First-principles data

| Crystal | Case | Method | Smallest bonded In–P distance [Å] | Longest In–P bond length [Å] | Bond length between surface In and adsorbate N [Å] |
|---|---|---|---|---|---|
| clean InP(110) surface | surface In atom (bonded to 3 P, and to N of the adsorbate; 0.4 Å below the adsorbate-free surface's top heavy atom; one of 2 alike) beside intact adsorbed Hf(NMe2)4, adsorbed at a surface density of 0.68 × 10¹⁴ per cm² | r2SCAN+rVV10 | 2.51 | 2.56 | 2.29 |